Simulation summary

amorphous InGaZnO₄ (a-InGaZnO₄), O atom (bonded to 2 Ga and 1 Zn at 1.84 to 1.93 Å), quenched structure 4, no defects; r2SCAN with semicore states (remark: such values missed their lab check; a learned potential made the glass); quadrupole coupling C_Q of ¹⁷O: 3.72 MHz